{"formula": "copper aluminum oxide (CuAl2O4)", "sg": "Fd-3m", "case": "ε_[111] = +1%, uniaxial", "xc": "DFT-HSE06", "remark": "doubtful: the run may have ended in a false, metastable or unconverged electronic or spin state", "largest single-site spin moment (m_max) [μB]": 0.702}
{"formula": "magnesium nickel gallium oxide (Mg2NiGaO6)", "sg": "R3", "case": "lattice fixed to that of Mg2PtGaO6", "xc": "DFT-PBEsol", "largest single-site spin moment (m_max) [μB]": 0.253}
{"formula": "FeGe2F6", "sg": "P-1", "case": "(001) plane strained biaxially by -3%", "xc": "DFT-HSE06", "largest single-site spin moment (m_max) [μB]": 3.739}
{"formula": "C8H12Cl4N4O2V2", "sg": "P-1", "xc": "rVV10", "largest single-site spin moment (m_max) [μB]": 0.674}
{"formula": "RuCaBaBO6", "sg": "F-43m", "xc": "DFT-HSE06", "remark": "not the ground state", "largest single-site spin moment (m_max) [μB]": 1.696}
{"formula": "Cr4AgHgSe8", "sg": "F-43m", "case": "spins up-up-down-down", "xc": "DFT-PBEsol", "largest single-site spin moment (m_max) [μB]": 2.614, "ΔE relative to the FM-initialised state [meV per Cr atom]": 90.97, "density of states N(E) averaged over approximately E_F ± 0.4 eV [states/eV per atom]": 0.502}
{"formula": "MoKCs2BrCl5", "sg": "I4mm", "xc": "DFT-r2SCAN", "largest single-site spin moment (m_max) [μB]": 2.499}
{"formula": "Cs2LiCrH6", "sg": "P-3m1", "xc": "DFT (LDA)", "largest single-site spin moment (m_max) [μB]": 2.826}
{"formula": "lead vanadium sulfide (PbVS3)", "sg": "Cmc2_1", "xc": "HSE03", "largest single-site spin moment (m_max) [μB]": 1.084}
{"formula": "magnesium yttrium manganese sulfide (Mg2Y2MnS6)", "sg": "C2/m", "case": "lattice fixed to that of Mg2Sc2MnS6", "xc": "DFT-r2SCAN", "largest single-site spin moment (m_max) [μB]": 4.388}
{"formula": "barium copper chromium fluoride (BaCuCrF6)", "sg": "C2", "xc": "PBEsol+U", "largest single-site spin moment (m_max) [μB]": 2.871}
{"formula": "nickel lead fluoride (NiPbF6)", "sg": "R-3", "xc": "PBEsol+SOC", "largest single-site spin moment (m_max) [μB]": 1.642, "highest atom-resolved orbital moment m_L in absolute value [μB]": 0.161}
{"formula": "vanadium telluride (VTe)", "sg": "Cmcm", "xc": "DFT-HSE06", "largest single-site spin moment (m_max) [μB]": 2.427}
{"formula": "cadmium cobalt vanadium oxide (CdCo3V4O12)", "sg": "Im-3", "xc": "DFT-PBEsol", "largest single-site spin moment (m_max) [μB]": 1.329}
{"formula": "AmO2", "sg": "Fm-3m", "xc": "DFT-HSE06", "largest single-site spin moment (m_max) [μB]": 4.973}
{"formula": "cesium rubidium iron fluoride (Cs2RbFeF6)", "sg": "I4/m", "case": "antiferromagnetic order between adjacent (001) planes", "xc": "DFT-HSE06", "largest single-site spin moment (m_max) [μB]": 4.346}